Calculated properties

TiRu2Ni3Al4 (space group P4mm) was studied in DFT-PBEsol, where its average volume per atom equals 12.6 Å³ per atom.